Computed values

With optB88-vdW//rev-vdW-DF2, we obtain for the loss of one Cl atom from adsorbed IrCl₃ to the Ir(111) surface, leaving IrCl₂* and Cl*, at a zinc precoverage of 15.5 atoms per nm² (periodic surface cell of 1.03 square nanometres) (remark: the same calculation in rev-vdW-DF2 missed its lab check on clean surfaces' barriers; it may split as it lands) an activation barrier from the adsorbed reactant of 0.13 eV.
Calculations on an O atom (neighbours Ga at 1.87 Å (which has 4 O), Zn at 1.97 Å (4 O), Ga at 2.05 Å (4 O), Zn at 2.12 Å (4 O); 2.38 Å from the defect) at an O vacancy with one H 2.3 Å away (charge -1; as H on metal; the missing O was bonded to 2 In and 2 Zn; the metals nearest to the vacant site are Zn at 1.6 Å, In at 1.8 Å, Zn at 1.9 Å, In at 2.3 Å and Ga at 3.4 Å) in amorphous InGaZnO4 (cooled at 270 K/ps) with LAK ΔSCF on r²SCAN geometries (remark: not checked against measurements; a learned potential made the glass; it may ionize in a larger cell; metals trap two of the electrons, and in HSE06 such forms are almost never as stable as charge +1; without the cell's charged background, about 0.2 eV higher per unit of positive charge) yield a core-level O 1s binding-energy shift (relative to its element's mean in the defect-free film) of 0.19 eV.
Calculations on Ag diffusion by exchange with a vacancy in orthorhombic RhSi (Pnma, #62) (substitutional on the Rh site, paired with a Rh vacancy, b < a < c setting) with PBEsol on r²SCAN geometries (remark: not checked against measurements; an upper bound; activation energies built on it missed their lab check) yield a migration barrier (along [010]) of 3.21 eV, a upper bound on the migration barrier (within the (001) plane) of 3.36 eV, a upper bound on the migration barrier (in all three dimensions) of 3.65 eV and a top of the highest hop in which the guest moves (above the lowest guest-vacancy pair) of 2.44 eV.
With HSE06, we obtain for H in an interstitial position in zircon-type ZrSiO₄ (charge 0, spin 1/2, about C1 symmetry, nucleus: Zr with 8 O at 2.16 to 2.34 Å and 1 H at 2.53 Å, with the most spin) (remark: hardly checked against measurements for such a metal; this charge is never the stable one; the orbital term is left out, and may be large; the isotropic part lacks core polarization) an axial ⁹¹Zr hyperfine coupling b (A∥ = a + 2b) of 27.0 MHz.
With r2SCAN, we obtain for the complex formed by a Zr atom occupying a Hf lattice site and a La atom occupying a Hf lattice site in monoclinic HfO₂ (P2₁/c, #14) (μ_tot(q = 0) = 1 μB, μ_tot(q = -1) = 0 μB) (remark: from an extrapolated curve; such values missed their lab check) a relaxation energy (charge 0, from the geometry of charge -1) of 0.69 eV and a Huang Rhys factor (charge 0, from the geometry of charge -1) of 23.
With optB86b-vdW on r²SCAN geometries, we obtain for Sn migration by the vacancy mechanism in MoC (P-6m2) (on Mo's site, paired with a vacancy of Mo) (remark: not checked against measurements; activation energies built on it missed their lab check) a migration barrier (within the (001) plane) of 3.78 eV, a upper bound on the migration barrier (in all three dimensions) of 3.94 eV and a top of the highest hop in which the guest moves (above the lowest guest-vacancy pair) of 1.69 eV.
With LDA, we obtain for rutile TiO₂ codoped with 1 Sc_Ti and 1 P_Ti per 16 f.u. (lowest arrangement found, stress-free, space group Fmmm) (remark: not checked against measurements) a calculated band gap of 1.73 eV.
Calculations on the gas-phase ligand exchange via proton transfer Co(CH₂CHCH₂)(CO)₃ + HN(CH₃)₂ → Co(N(CH₃)₂)(CO)₃ + CH₃CHCH₂ with r²SCAN-D4//ωB97X-D3(BJ) (remark: the same calculation in ωB97M-V missed its lab check on activation energies) yield an activation enthalpy at 298 K (from separated reactants, triplet path) of 157.4 kJ/mol.